Calculated properties

Within r2SCAN+U, Ni2ZrO5 [P2_1/c] is found to have a V/N of 10 Å^3/atom.